Calculated properties

r2SCAN gives RbC3O3N7 (space group Pca21) a c-axis hole effective mass of 4.1 m₀.
r2SCAN predicts that MgPd3O6 (space group Cmmm) has a c-axis hole effective mass of 0.53 m₀, an effective mass of holes in the a direction of 8.4 m₀ and a m*h,b of 26 m₀.